First-principles data

| compound | case | functional | remark | log10(k$_1$/s⁻¹), forward step, T = 200 °C | log10(k$_1$/s⁻¹), forward step, T = 300 °C |
|---|---|---|---|---|---|
| Ni(CO)$_4$* → Ni(CO)$_3$* + CO* step on a mixed Al/Ni-terminated NiAl(110) slab carrying 4.3 co-adsorbed CO per nm² beforehand | 0.94 nm² surface supercell | harmonic transition-state theory on rev-vdW-DF2 | this method missed its lab check on clean surfaces' barriers; an adsorbed state may be short-lived; it may split as it lands; may be too fast, as any rise to the separated fragments isn't counted | 12.3 | 12.3 |